Simulation summary

According to HSE06-D3(BJ)//r²SCAN+rVV10 with a CCSD(T) cluster correction, the etch step (*N)2(*NH)SiH + H2O(g) → (*N)2(*NH)Si(OH) + H2(g) (H2O replacing H) on β-Si$_{3}$N$_{4}$(0001) with 6.0 Si-H and 6.0 NH per nm² (1.50 nm² cell) (remark: not checked against measurements) has an adsorption energy before reaction (negative if bound) of -0.36 eV, a reaction energy (from the separated reactants to the separated products) of -1.02 eV, a reaction energy (from the separated reactants to the adsorbed products, before desorption) of -1.09 eV and a desorption energy of the gaseous product of 0.07 eV.
At the RPBE//r²SCAN+rVV10 level, the reaction (O)2AlMe* + H2O → (O)2Al(OH)* + CH4 (co-reactant's ligand exchange; following O-H* + AlMe3 → O-AlMe2* + CH4 and then O-H* + O-AlMe2* → (O)2AlMe* + CH4; the grafted Al is bonded to two O and one OH of the surface) on hydroxylated α-Al2O3(0001), with 15.3 bridging OH per nm² (1.37 nm² cell) (remark: not checked against measurements) shows an adsorption energy before reaction (negative if bound) of -0.28 eV, a reaction energy (from the separated reactants to the separated products) of -1.45 eV, a reaction energy (from the separated reactants to the adsorbed products, before desorption) of -1.35 eV and a desorption energy of the gaseous product of -0.11 eV.
At the RPBE//r²SCAN+rVV10 level, the etch step (*Ge)SiI3 + HF(g) → *GeH + SiI3F(g) (HF breaking the last Si-Ge back bond) on Ge(111) surface with each topmost Ge atom bonded to one H atom (1.25 nm² cell) (remark: not checked against measurements) shows an adsorption energy before reaction (negative if bound) of -0.02 eV, a reaction energy (from the separated reactants to the separated products) of -1.32 eV, a reaction energy (from the separated reactants to the adsorbed products, before desorption) of -1.16 eV and a desorption energy of the gaseous product of -0.17 eV.
According to rev-vdW-DF2//r²SCAN+rVV10, the reaction O-H* + Hf(NMe2)4 → O-Hf(NMe2)3* + HNMe2 (first ligand exchange) on wurtzite ZnO(10$\bar{1}$0), hydroxylated with 3.0 nm⁻² terminal OH, 3.0 nm⁻² bridging OH and 3.0 nm⁻² H$_{2}$O (1.34 nm² cell) (remark: not checked against measurements) has an adsorption energy before reaction (negative if bound) of -1.19 eV, a reaction energy (from the separated reactants to the separated products) of -1.38 eV, a reaction energy (from the separated reactants to the separated products, at the best site found) of -1.43 eV and a reaction energy (from the separated reactants to the adsorbed products, before desorption) of -1.37 eV.
At the rev-vdW-DF2//r²SCAN+rVV10 level, the reaction B-O-H* + Ti(OMe)4 → B-O-Ti(OMe)3* + MeOH (next cycle's ligand exchange; following O-H* + BCl3 → O-BCl2* + HCl and then O-BCl2* + H2O → O-BCl(OH)* + HCl and then O-BCl(OH)* + H2O → O-B(OH)2* + HCl; the grafted B is bonded to one O of the surface) on low-cristobalite SiO$_{2}$(101) carrying 4.9 single (Q³) SiOH groups per 100 Å² (1.63 nm² cell) (remark: not checked against measurements) shows an adsorption energy before reaction (negative if bound) of -1.08 eV, a reaction energy (from the separated reactants to the separated products) of -0.34 eV, a reaction energy (from the separated reactants to the adsorbed products, before desorption) of -0.97 eV and a desorption energy of the gaseous product of 0.63 eV.
According to ωB97M-V//r²SCAN+rVV10, the etch step *TiF + HF(g) → *TiF-F + H (on 1 O) (HF splitting its H-F bond) on fluorinated TiO$_{2}$ anatase (001) with on-top F at 4.7 per nm² (1.28 nm² cell) (remark: not checked against measurements) has an adsorption energy before reaction (negative if bound) of -0.54 eV and a reaction energy (from the separated reactants to the product) of -1.00 eV.
According to rev-vdW-DF2//r²SCAN+rVV10, the reaction Si-H* + Al(OMe)3 → Si-Al(OMe)2* + MeOH (ligand exchange on a hydrogen-ended surface) on (2×1) dimer reconstruction of silicon (100) bearing one chemisorbed hydrogen atom on each dimer atom (1.18 nm² cell) (remark: not checked against measurements) has an adsorption energy before reaction (negative if bound) of -0.59 eV, a reaction energy (from the separated reactants to the separated products) of 0.53 eV, a reaction energy (from the separated reactants to the adsorbed products, before desorption) of -0.57 eV and a desorption energy of the gaseous product of 1.10 eV.
At the rev-vdW-DF2//r²SCAN+rVV10 level, the reaction O-H* + Si2Cl6 → O-Si(SiCl3)Cl2* + HCl (first ligand exchange; SiCl3 = trichlorosilyl) on AlN(10$\bar{1}$0) passivated with OH on Al and H on N, one on each top-layer atom (0.93 nm² cell) (remark: not checked against measurements) shows an adsorption energy before reaction (negative if bound) of -0.52 eV, a reaction energy (from the separated reactants to the separated products) of -0.70 eV, a reaction energy (from the separated reactants to the separated products, at the best site found) of -0.82 eV, a reaction energy (from the separated reactants to the adsorbed products, before desorption) of -0.81 eV and a desorption energy of the gaseous product of 0.11 eV.